Formula & Symmetry & Theory & Bulk modulus B$_{0}$ [GPa] \\
\hline
V$_{4}$Mo$_{9}$N$_{14}$ & P6$_{3}$/m & DFT-r2SCAN & 320 \\
Mn$_{3}$FeIr$_{2}$ & Imma & DFT-r2SCAN & 171 \\
Mn$_{3}$CrO$_{6}$ & Ia$\bar{3}$ & r2SCAN+U & 192 \\
LaNiSb & F-43m & DFT-r2SCAN & 84 \\
Ca$_{2}$Cu$_{3}$Mn$_{3}$Ti$_{2}$Tc$_{6}$O$_{24}$ & P1 & r2SCAN+U & 214 \\
BaSrNi$_{2}$O$_{4}$ & I4/mmm & DFT-r2SCAN & 113 \\
Mg3Ni3Rh8Ga2 & Pm-3m & DFT-r2SCAN & 183 \\
La2Th2Pu & Immm & r2SCAN+rVV10 & 33 \\